Computed values

| Formula | Space group | Case | Functional | Remark | Average electron effective mass [m₀] |
|---|---|---|---|---|---|
| trigonal ordered SnS0.6Se1.4 | P3m1 | - | r²SCAN+D3(BJ) | - | 0.39 |
| GeSi3 | P2/m | +1% uniaxial strain along [100] | GLLB-SC | doubtful | 0.25 |